Simulation summary

Ni(CH2CHCH2)Cp adsorbed on Ni(111) by rev-vdW-DF2 -> shortest adsorbate-to-substrate C–Ni bond distance 2.11 angstrom, longest Ni-C bond length in the adsorbate 2.24 angstrom, maximum C-C bond length within the adsorbate 1.48 angstrom
CHNC adsorbed on Ni-terminated δ-Ni2Si(100) (axes b < a < c) by rev-vdW-DF2 -> shortest adsorbate-to-substrate C–Ni bond distance 1.89 angstrom, longest C-N bond length in the adsorbate 1.34 angstrom, C–H bond length in the adsorbate 1.10 angstrom
CH3C(CH)NCHCHNC(CH3)CH3 adsorbed on the Al/Ni-terminated NiAl(110) surface by rev-vdW-DF2 -> shortest adsorbate-to-substrate C–Ni bond distance 2.00 angstrom, shortest adsorbate-to-substrate C–Al bond distance 2.13 angstrom, shortest adsorbate-to-substrate N–Al bond distance 1.88 angstrom, maximum C-C bond length within the adsorbate 1.50 angstrom, longest C-N bond length in the adsorbate 1.45 angstrom